First-principles data

An oxygen vacancy defect in alpha-quartz GeO2 (charge +1, spin 1/2, about C1 symmetry, nucleus: Ge with 3 O at 1.76 to 1.77 Å, with the most spin) was studied in PBEsol on HSE06 geometries (remark: this charge is never the stable one), where its ⁷³Ge NQCC (eQV_zz/h) equals -8.28 MHz and its Voronoi spin population of the atom equals 0.558 electrons.